DFT results

compound; case; theory; lowest Hirshfeld spin population on one Cl atom; highest Hirshfeld spin population on one Cl atom
gaseous Sb(SiMe3)Cl2⁻; doublet, anion of: dichloro(trimethylsilyl)antimony; ωB97X-D3(BJ); 0.05; 0.06
gaseous V(SiMe3)Cl3; name: trichloro(trimethylsilyl)vanadium; ωB97X-D3(BJ); -0.02; 0.04